DFT results

crystal; system; method; remark; Ec − ε(0/−2) [eV]; ε(0/−2) − Ev [eV]
O interstitial defect in a low-density amorphous InGaZnO4 network (5.53 g cm⁻³); peroxide configuration when the defect charge is 0, one O coordinated by Zn (1.96 Å) and In (2.13 Å), the other by three In (2.18, 2.24, 2.33 Å); DD-PBE0; "a learned potential made the glass; not checked against measurements, and a related check on crystals missed; one site in one model; includes a lasting rearrangement of the glass"; 1.14; 2.53